First-principles data

| compound | space group | functional | enthalpy of formation [eV per atom] |
|---|---|---|---|
| Sr₃Cd₈Ge₄ | I4/mmm | r²SCAN | -0.38 |
| V₄Ru₅Cu | P4/mmm | r²SCAN | -0.27 |
| Au₂GaBi₂ | C2/m | r²SCAN | -0.01 |
| Ac₂CuRuO₆ | I4/m | r²SCAN+U | -2.47 |
| TiFe₃C | Pm3̄m | r²SCAN | -0.04 |
| SrS4O13 | C2/c | r²SCAN | -1.60 |
| YCo3 | Pmmn | r²SCAN | -0.07 |
| ThIrBC | P4/nmm | r²SCAN | -0.74 |